Q: What does DFT-r2SCAN give for orthorhombic Mg13Sc3 in Amm2?
A: The L* is 86, the a* value is 0.00, the CIELAB b* (+ yellow, − blue) is 4 and the chroma in the CIE L*a*b* colour space is 4.